Simulation summary

Crystal, Case, Functional, Remark, IR intensity per cell with the field normal to the surface [km/mol]
"SiO₂(101) (α-cristobalite, 4.9 single silanols/nm²)", "band of the bend of OH bonded to Si (the higher in wavenumber of 2 such; one mode per cell) at the reacting site before the step Al-O-H* + Hf(NMe2)4 → Al-O-Hf(NMe2)3* + HNMe2 (earlier: AlMe3 monomer binds at O-H and loses Me as CH4, then H2O replaces the grafted group's Me with OH, releasing CH4 (twice)), computational cell 1.6 nm² in area", r2SCAN+rVV10, not checked against measurements, 15
otherwise H-saturated Si(110) surface, "band of the Si-H stretch of SiH2 bonded to C and Ge (2 modes per cell) at the reacting site after the step SiH3CH3(g) → SiH2CH3* + H* (at two bonded surface atoms (bare Ge and bare Ge)), computational cell 1.3 nm² in area", PBEsol, not checked against measurements; the product may have lower forms, 3.1
hydroxylated m-HfO₂(001) with 7.6 bridging OH/nm², "band of the Mo-O stretch of O bonded to Mo (one mode per cell) at the reacting site after the step O-H* + MoO2Cl2 → O-MoO2Cl* + HCl, computational cell 1.1 nm² in area", PBEsol, not checked against measurements; the product may have lower forms, 73
bare α-Al2O3(0001), "band of the torsion of CH3 bonded to Si (the lower in wavenumber of 2 such; one mode per cell) at the reacting site after the step SiMe3Cl → SiMe3* + Cl*, 1.4 nm² cell", r2SCAN+rVV10, "not checked against measurements; other bonds also changed, which the equation doesn't show; the product may have lower forms", 0.5
bare Mo(110), "band of the B-Cl stretch of Cl bonded to B and Mo (mixed with the symmetric Mo-B stretch of B bonded to two Cl and three Mo; one mode per cell) at the reacting site after the step BCl3 → BCl2* + Cl*, 1.1 nm² cell", PBEsol, not checked against measurements; the product may have lower forms, 18
a-InGaZnO₄ (6.9 OH/nm²), "band of the bend of OH bonded to Ga (mixed with the bend of OH bonded to two Zn; the higher in wavenumber of 2 such; one mode per cell) at the reacting site after the step O-H* + AlMe3 → O-AlMe2* + CH4, computational cell 1.2 nm² in area", PBEsol, "not checked against measurements; one small patch, and a learned potential made the glass; the product may have lower forms", 1.8
bare InAs(110), "band of the rock of CH3 bonded to Si (the highest in wavenumber of 3 such; 3 modes per cell) at the reacting site after the step SiMe3(NMe2) → SiMe3* + NMe2*, 1.6 nm² cell", PBEsol, not checked against measurements; the product may have lower forms, 48
β-Si₃N₄(0001) with 6.0 NH₂/nm² and 6.0 NH/nm², "band of the rock of NH2 bonded to Si (mixed with the Si-N stretch of NH2 bonded to Si; motion of the slab's own bonds; the lower in wavenumber of 2 such; one mode per cell) at the reacting site after the step N-H* + HfBr4 → N-HfBr3* + HBr, computational cell 1.5 nm² in area", PBEsol, "not checked against measurements; the product may have lower forms; less sure, as it couples to atoms that were held", 4.2
"hydroxylated MgO(111), with 13.1 bridging OH per nm²", "band of the O-H stretch of weakly hydrogen-bonded OH bonded to Hf and three Mg (the higher in wavenumber of 2 such; one mode per cell) at the reacting site after the step O-H* + Hf(NMe2)4 → O-Hf(NMe2)3* + HNMe2, computational cell 0.9 nm² in area", rev-vdW-DF2, not checked against measurements; the product may have lower forms, 4.2
bare Ru(0001), "band of the skeletal bend at CH bonded to two C and Ru (mixed with the skeletal bend at Ru bonded to two C and 9 Ru; bend of CH bonded to two C and Ru; the higher in wavenumber of 2 such; one mode per cell) at the reacting site before the step C5H5* → C5H4* + H* (earlier: Cp is adsorbed alone), 1.0 nm² cell", r2SCAN+rVV10, not checked against measurements, 0.0
"SH/H-terminated Ge(100)-(2×1) (one of each per dimer, all SH on the same side of the dimer row)", "band of the bend of GeH bonded to three Ge (8 modes per cell) at the reacting site after the step S-H* + HfCl4 → S-HfCl3* + HCl, computational cell 1.3 nm² in area", PBEsol, not checked against measurements; the product may have lower forms, 1.1
"mixed adlayer of H₂S, SH and H on sphalerite-structure ZnS(110), formed by adsorbing one molecule per top-layer Zn and dissociating a third of the molecules", "band of the bend of SH bonded to Hf and Zn (the 3rd highest in wavenumber of 4 such; one mode per cell) at the reacting site after the step S-H* + HfCl4 → S-HfCl3* + HCl, computational cell 1.2 nm² in area", r2SCAN+rVV10, not checked against measurements; the product may have lower forms, 0.2